First-principles data

With HSE06-D3(BJ)//r2SCAN+rVV10 with a ωB97M-V cluster correction, we obtain for the etch step (*O)3Ti(OH) + HCl(g) → (*O)3TiCl + H2O(g) (HCl replacing OH; Ti in place of the reacting Si atom) on (101)-oriented α-cristobalite SiO₂ with 4.9 single surface silanol groups per square nanometer (simulation cell of 1.63 nm²) (remark: r2SCAN+rVV10 missed its lab check on barriers; a higher saddle may lie on the way; the saddle covers only a later part of the step) an Ea from the start of the path of 0.28 eV, an E(TS) − E(separated reactants) of -0.58 eV and an overall activation energy (maximum energy rise from any state to any later state, desorption included) of 0.61 eV.
With RPBE//r2SCAN+rVV10, we obtain for the reaction H* + H* → H2(g) (recombinative desorption) at the two atoms of the upper terrace's last dimer (Si-H and Si-H) on stepped H-covered Si(001)-(2×1) with SB steps of the rebonded type (A = 4.73 nm² per surface cell) (remark: r2SCAN+rVV10 missed its lab check on barriers; a bare dimer is flat rather than buckled in some state) an activation barrier of 2.44 eV and a reverse barrier from the adsorbed products of 0.64 eV.
Calculations on the reaction SiH2(g) + H* → SiH3* (insertion in a surface bond) at a surface Si atom on H-terminated Si(001)-(2×1) with one subsurface Ge atom directly below the reaction site (A = 2.36 nm² per surface cell) with r2SCAN+rVV10 (remark: not checked against measurements; no saddle was found) yield an activation barrier relative to the start of the reaction pathway of 0.00 eV.